VASP (PBEsol with hybrid band edges) run on WSe2 with Nb impurities at 10^20.7 cm⁻³, grown at 600 °C under conditions corresponding to 0.15 on a scale from anion-poor (0) to anion-rich (1) finished: log10 p (cm^-3) = 20.70, acceptor transition level relative to the VBM = 0.139 eV, μ − μ_sat = 0.205 eV
learned potential, on a structure that it relaxed and DFT didn't run on L21 Ni2TaAl, (110) facet finished: chlorine adatom adsorption energy Ead predicted by an ML potential on its own relaxed structure = -2.31 eV, E_ads(OH) from MLIP relaxation = -1.57 eV, ΔE_Cl* − ΔE_OH* (ML potential, structure optimized with the same potential) = -0.73 eV
VASP (PBEsol) run on WSe2 with As impurities at 10^18.5 cm⁻³, grown at 650 °C under conditions corresponding to 0.3 on a scale from anion-poor (0) to anion-rich (1) finished: log10 p (cm^-3) = 18.19, acceptor transition level relative to the VBM = 0.0789 eV, log10 of the solubility limit in cm⁻³ = 19.00, μ − μ_sat = -0.135 eV
VASP (PBE, one k-point) run on tellurium–gallium defect in 7-micron-thick silicon with a doping level of 3e15/cm³ finished: first defect level above the valence band maximum = 0.836 eV, EC − ET of the last level = 0.318 eV, log10 of the dark current per unit area = -19.8 A/cm²
DFT (PBEsol) run on A15 Cr3Ge finished: formation energy = -0.17 eV per atom
r2SCAN meta-GGA run on Ca2OsH6 (P-3m1) finished: atomic volume = 10.5 Å³ per atom
RPBE run on ThCoGe3 (I4mm), (100) facet finished: dissociative adsorption barrier of gas-phase H2 (RPBE) = 0.37 eV
r2SCAN meta-GGA run on CaYOF3 (R3m) finished: formation energy = -4.19 eV per atom
a fit to the RPA's screening (on r²SCAN's bands) run on BiBO3 (P21/c) finished: screening parameter μ = 1.33 Å⁻¹
r2SCAN meta-GGA run on KSc2F7 (Cmmm) finished: atomic volume = 14.0 Å³ per atom
VASP (PBE) run on negatively charged NV center with a back carbon atom in cubic SiC strained by (+2%, +2%, 0%) finished: axial zero-field splitting = 1829 MHz, rhombic zero-field splitting parameter E = 402 MHz, ¹³C Fermi contact term at C1 = 41.1 MHz
HSE06 hybrid DFT run on two-thirds H-terminated, one-third I-terminated Si(111) surface held at −1.75% strain finished: ionization energy I = 5.23 eV, χ = 4.29 eV
r2SCAN meta-GGA run on B2 LuIr (Pm-3m), (211) facet finished: work function φ = 3.47 eV
r²SCAN+rVV10 run on BaLa3Te4 (Pm-3m) finished: crystal density = 6.22 g/cm³, energy relative to competing phases = 57 meV atom⁻¹, E_coh = 4.97 eV per atom, total DOS at the Fermi energy = 0.56 per eV per atom
r²SCAN+rVV10 run on Pb3O2I2 (C2/m), (001) facet finished: γ_surf = 0.17 J/m²
r2SCAN meta-GGA run on perovskite potassium magnesium hydride finished: shallow-donor binding energy in the hydrogenic effective-mass approximation = 87.07 meV, donor Bohr radius = 9.8 Å, ε_static (point-charge screening) = 8.4